Computed values

1. Ti4InN2S (space group P-6m2), -2.4% biaxial strain in the (11-20) plane: PET-OMat-S (machine-learned potential) atomic volume 13.0 Å3/atom